Calculated properties

We ran HSE06 on r2SCAN geometries on a Zn atom (neighbours O at 1.96, 2.02, 2.08 and 2.10 Å; H at 1.97 Å; nearest metal Ga at 3.26 Å; 1.97 Å from the defect) at interstitial H (charge 0; as H on metal; nearest metals Zn at 1.8 Å, Zn at 2.0 Å, In at 2.3 Å, Ga at 2.7 Å and Ga at 3.1 Å) in a-InGaZnO4 obtained at a quenching rate of 270 K ps⁻¹ (remark: a learned potential made the glass; the isotropic part lacks core polarization; this form is never the stable one in HSE06) and found that its Fermi contact term a_iso for ⁶⁷Zn is -13.8 MHz, its ⁶⁷Zn hyperfine coupling A_xx (smallest-magnitude principal value) is -6.9 MHz, its principal ⁶⁷Zn HFCC (middle in magnitude) is -15.6 MHz and its ⁶⁷Zn hyperfine tensor eigenvalue of greatest magnitude is -19.0 MHz.

We ran HSE06 on r2SCAN geometries on a Zn atom (neighbours O at 1.92, 1.97, 2.05 and 2.08 Å; nearest metal Zn at 2.87 Å; 4.37 Å from the defect) at an O vacancy (charge +1; the missing O was bonded to 4 Zn; nearest metals Zn at 2.0 Å, Zn at 2.0 Å, Zn at 2.1 Å, Zn at 2.2 Å and Zn at 2.8 Å) in amorphous gallium zinc oxide with an atomic Ga:Zn ratio of 1:5 (remark: not checked against measurements; a learned potential made the glass; it may ionize in a larger cell; the isotropic part lacks core polarization; this form is never the stable one in HSE06) and found that its Fermi contact term a_iso for ⁶⁷Zn is 24.0 MHz, its ⁶⁷Zn hyperfine coupling A_xx (smallest-magnitude principal value) is 23.6 MHz, its principal ⁶⁷Zn HFCC (middle in magnitude) is 23.7 MHz and its ⁶⁷Zn hyperfine tensor eigenvalue of greatest magnitude is 24.9 MHz.